Calculated properties

We ran rev-vdW-DF2 on CaGeSeTe (P2/m) (remark: doubtful: the cell and its end members may not have kept one structure) and found that its alloy formation enthalpy from the R-3m parent compounds CaGeTe2 and CaGeSe2 is 43.43 meV/atom.